Calculations on the Al_Si–Ni_i complex in diamond cubic Si (charge -1, Cs symmetry) with r²SCAN yield a mean Al–Si distance over 2 neighbors of the defect Al atom in a 64-site cell with one k-point of 2.391 Å and a total magnetic moment (spin contribution) of 0 μ_B.